Computed values

*HCOOH → *HCOO + *H on PF3*-precovered Mo(110), 3.6 PF3* nm⁻², lateral cell area: 1.12 nm² by harmonic transition-state theory on r2SCAN+rVV10//rev-vdW-DF2 (remark: the same calculation in rev-vdW-DF2 missed its lab check on clean surfaces' barriers; any barrier to entering the layer is left out) -> decadic logarithm of the reactive sticking coefficient at 300 °C in the absence of blocking by the layer 0.0
*HCHO → *CH2 + *O on CO*-precovered Ru(0001), 9.8 CO* nm⁻², lateral cell area: 1.02 nm² by harmonic transition-state theory on rev-vdW-DF2 (remark: this method missed its lab check on clean surfaces' barriers; any barrier to entering the layer is left out) -> decadic logarithm of the reactive sticking coefficient at 300 °C in the absence of blocking by the layer -3.8